DFT results

hybrid DFT (HSE06) run on TiAs₂O₅ (No. 4) finished: volume = 21.2 Å³/atom
r2SCAN+rVV10 run on Sn₃Te₄ (No. 166) finished: shear modulus = 10 GPa, Young's modulus = 27 GPa
DFT (r2SCAN) run on La₈Ru₃Si₁₂ (No. 187) finished: volume = 22.5 Å³/atom
r2SCAN+rVV10, averaged at 300 K run on Sn(SO₄)(SeO₄) (No. 147) finished: mean hole mass = 14.63 mₑ
DFT (r2SCAN) run on Ru₄ZnGeSi₃ (No. 63) finished: bulk modulus = 213 GPa
r2SCAN+rVV10 run on Fe₂C₇O₇S₂ (No. 62), neutral Vac_O center, oxygen chemical potential at its upper limit finished: defect formation energy = 4.40 eV
DFT (r2SCAN) run on Ag2BiO4 (P43) finished: energy of formation = -0.56 eV/atom
DFT (r2SCAN) run on Ac₂MgSiN₄ (No. 152) finished: net moment = 0.00 μB/atom
r2SCAN+rVV10 run on AlSiAsO₆ (No. 102) finished: volume = 8.5 Å³/atom
DFT (PBEsol) run on Ca₂Rh₆B (No. 225) finished: density = 8.92 g/cm³, energy above competing phases = 100 meV/atom, states at Fermi level = 0.70 per eV per atom
r2SCAN+rVV10 run on natroxalate (Na₂C₂O₄) finished: density = 2.46 g/cm³, cohesive energy = 5.31 eV/atom
r2SCAN+rVV10 run on Ba2Sr(O2)3 (I4/mmm) finished: energy of formation = -2.14 eV/atom